Calculated properties

| formula | case | method | remark | initial-state O 1s binding-energy shift (relative to its element's mean in the defect-free film) [eV] | initial-state O 1s binding-energy shift (relative to the same atom without the defect) [eV] |
|---|---|---|---|---|---|
| amorphous gallium-zinc oxide (1:2 Ga:Zn) | O atom (bonded to 2 Ga and 1 Zn; 3.25 Å from the defect) at an O vacancy with one H 3.9 Å away (charge -1; as H on metal; the missing O was bonded to 4 Zn; the metals nearest to the vacant site are Zn at 1.6 Å, Zn at 1.8 Å, Zn at 1.9 Å, Zn at 2.1 Å and Zn at 2.9 Å) | r2SCAN | not checked against measurements; a learned potential made the glass; it may ionize in a larger cell; metals trap two of the electrons, and in HSE06 such forms are almost never as stable as charge +1; without the cell's charged background, about 0.2 eV higher per unit of positive charge; with the core hole its sign may differ | -0.14 | 0.21 |
| amorphous multicomponent oxide with In, Ga and Zn cations in a mole ratio of 3:2:1 | O atom (bonded to 2 In, 1 Ga and 1 Zn; 2.88 Å from the defect) at an O vacancy with one H 2.3 Å away (charge -1; as H on metal; the missing O was bonded to 2 In and 2 Ga; the metals nearest to the vacant site are In at 1.8 Å, Ga at 2.2 Å, In at 2.4 Å, Ga at 2.4 Å and In at 2.8 Å) | r2SCAN | not checked against measurements; a learned potential made the glass; metals trap two of the electrons, and in HSE06 such forms are almost never as stable as charge +1; without the cell's charged background, about 0.2 eV higher per unit of positive charge; with the core hole its sign may differ | -0.03 | 0.36 |